Relaxed structures from a DFT study of Al(N(CH3)2)3 adsorbed on Al/Sc-terminated Al3Sc(111) precovered with 3.4 N(CH3)2 per nm²

They can include metastable forms and reference structures, such as a clean host or a free molecule. Learned potentials proposed many of the starting structures, and made any amorphous part.

A slab (Al85C20H60N10Sc28), relaxed in rev-vdW-DF2 with the first 56 atoms held:
203
Lattice="15.3199 0 0 -7.66 13.2674 0 0 0 32.5" pbc="T T F"
Sc 0 0 6
Al 7.66 0 6
Al 2.736 0.948 6
Al 10.396 0.948 6
Sc 5.471 1.895 6
Al 13.131 1.895 6
Al 0.547 2.843 6
Al 8.207 2.843 6
Al 3.283 3.791 6
Sc 10.943 3.791 6
Al -1.641 4.738 6
Al 6.019 4.738 6
Sc 1.094 5.686 6
Al 8.754 5.686 6
Al -3.83 6.634 6
Al 3.83 6.634 6
Al -1.094 7.581 6
Sc 6.566 7.581 6
Al 1.641 8.529 6
Al 9.301 8.529 6
Sc -3.283 9.477 6
Al 4.377 9.477 6
Al -0.547 10.424 6
Al 7.113 10.424 6
Al -5.471 11.372 6
Sc 2.189 11.372 6
Al -2.736 12.32 6
Al 4.924 12.32 6
Al 6.019 0.316 8.364
Al 13.678 0.316 8.364
Al 1.094 1.264 8.364
Sc 8.754 1.264 8.364
Al 3.83 2.211 8.364
Al 11.49 2.211 8.364
Sc -1.094 3.159 8.364
Al 6.566 3.159 8.364
Al 1.641 4.107 8.364
Al 9.301 4.107 8.364
Sc 4.377 5.054 8.364
Al 12.037 5.054 8.364
Al -0.547 6.002 8.364
Al 7.113 6.002 8.364
Al 2.189 6.95 8.364
Sc 9.848 6.95 8.364
Al -2.736 7.897 8.364
Al 4.924 7.897 8.364
Sc 0 8.845 8.364
Al 7.66 8.845 8.364
Al -4.924 9.793 8.364
Al 2.736 9.793 8.364
Al -2.189 10.74 8.364
Sc 5.471 10.74 8.364
Al 0.547 11.688 8.364
Al 8.207 11.688 8.364
Sc -4.377 12.636 8.364
Al 3.283 12.636 8.364
Sc 12.06 0.63 10.646
Al -0.566 1.612 10.697
Al 12.601 3.469 10.732
Al 10.433 5.377 10.731
Sc -2.15 6.332 10.719
Al 8.158 7.289 10.691
Sc 3.335 8.218 10.708
Al -1.67 9.151 10.717
Al 6.055 9.191 10.745
Al 1.112 10.078 10.74
Al -3.806 11.078 10.746
Al 3.82 11.091 10.708
Al -5.984 12.971 10.711
Al 4.381 0.617 10.83
Al 7.092 1.574 10.757
Al 9.837 2.515 10.778
Sc 2.203 2.562 10.793
Al 4.955 3.441 10.781
Sc 7.695 4.415 10.843
Al 0.014 4.452 10.753
Al 5.45 6.292 10.823
Al -4.406 8.17 10.841
Sc 8.79 10.106 10.791
Sc -1.045 12.001 10.828
Al 6.536 11.957 10.765
Al 1.639 12.964 10.783
Al 2.744 5.367 10.897
Al 0.565 7.26 10.886
Al 10.441 0.935 12.94
Al 4.409 9.691 12.948
Sc 15.281 0.022 12.994
Al 0.356 2.808 12.985
Al -1.719 4.606 13.011
Al 8.871 5.986 12.987
Al 1.688 8.521 13.046
Al -0.603 10.156 13.019
Al -5.462 11.556 13.028
Al 2.679 0.918 13.134
Al 5.917 4.662 13.067
Al -3.769 6.572 13.096
Al -2.785 12.249 13.137
Al 13.112 1.89 13.151
Sc 10.851 3.802 13.168
Sc 6.496 7.667 13.18
Sc -3.404 9.454 13.223
Sc 2.113 11.384 13.177
Al 4.906 12.359 13.245
Al 3.846 6.668 13.289
Al 7.074 10.488 13.281
Al 7.73 0.038 13.422
Al 8.283 2.706 13.432
Al 3.29 3.842 13.445
Sc 5.435 1.82 13.488
Sc 1.024 5.643 13.543
Al -1.188 7.551 13.488
Al 9.179 8.645 13.529
N 4.92 7.535 14.823
N 9.33 3.623 14.895
N 0.881 12.29 14.947
H 6.893 6.644 15.037
N -4.895 9.069 15.029
H 11.156 2.517 15.148
N 2.212 4.301 15.069
N -0.303 6.744 15.105
H 1.126 2.447 15.199
H 7.656 4.866 15.218
H 3.38 8.95 15.223
H -0.856 11.048 15.215
H -5.58 11.096 15.304
H 10.179 0.322 15.378
H -1.59 5.051 15.403
N 5.106 1.426 15.49
H 10.957 7.043 15.471
H 0.868 8.494 15.466
H 3.309 6.039 15.626
C 5.939 6.834 15.605
H 6.364 3.099 15.75
C 10.413 3.104 15.736
C 8.563 4.539 15.744
C 4.219 8.454 15.737
H -3.887 13.069 15.685
C 1.624 3.191 15.841
C -0.063 11.544 15.8
C -5.25 10.219 15.886
C 1.744 13.015 15.9
H 9.152 5.433 16.024
H 5.619 5.835 15.956
C -1.119 5.87 15.971
C 0.264 7.757 16.016
C 10.708 7.982 15.986
C 2.884 5.135 16.079
H 4.901 9.24 16.114
H 10.949 3.937 16.232
C 4.382 0.475 16.306
C 5.855 2.326 16.348
H 2.403 2.655 16.415
H 0.462 10.767 16.387
H 8.81 0.441 16.531
H 10.048 2.42 16.525
H -1.925 6.437 16.478
H 6.248 7.44 16.473
H -0.539 8.306 16.55
H -4.382 10.535 16.495
H -0.569 12.224 16.513
H 0.869 3.566 16.558
H 3.698 4.581 16.588
H 9.835 7.794 16.646
H 3.799 7.909 16.605
H -3.757 8.252 16.635
H 9.241 9.963 16.576
H 2.256 12.303 16.576
H 8.245 4.035 16.678
H -0.489 5.412 16.757
H 0.909 7.283 16.779
H 6.632 1.793 16.939
H 2.166 5.45 16.86
H -2.59 13.117 16.917
H 3.707 0.987 17.024
H 5.195 2.849 17.077
H 1.467 1.277 18.518
H 2.723 2.383 19.13
C 2.096 1.509 19.404
H -0.262 2.781 19.538
H 2.77 0.656 19.57
H -6.596 12.091 19.986
H 1.01 3.851 20.18
C 0.429 2.929 20.393
H -5.153 11.106 20.352
N 1.295 1.78 20.582
C -6.096 11.51 20.774
H 8.578 10.64 21.009
H -0.182 3.115 21.288
N -5.857 12.327 21.951
Al 1.358 0.788 22.071
H -4.24 11.163 22.689
C -5.216 11.576 23.015
H 1.585 3.464 23.094
H -5.836 10.717 23.345
N 0.98 1.522 23.656
H -5.031 12.214 23.89
C 1.166 2.929 23.959
H 0.211 3.422 24.233
H -7.362 12.995 24.532
C 0.452 0.785 24.789
H 1.859 3.073 24.811
H -0.522 1.195 25.121
H 1.135 0.826 25.663
